Simulation summary

Q: What does r²SCAN + spin-orbit coupling give for monoclinic Y3BiO3 [#12] (remark: The undoped crystal's own electrons and holes change the coefficient by 10 μV/K or more up to 10¹⁹ per cm³ at 600 K and up to 10¹⁹ at 900 K, and the second set's often at heavier doping and lower temperature too. Those values hang on the gap, and on giving electrons and holes the same relaxation time. r2SCAN usually makes a gap too narrow. HSE06 gives these bands a gap of 0.70 eV)?
A: The intrinsic Seebeck coefficient at 300 K with DOS scattering is 811 μV/K, the intrinsic Seebeck coefficient at 600 K with DOS scattering is 447 μV/K and the intrinsic Seebeck coefficient at 900 K with DOS scattering is 329 μV/K.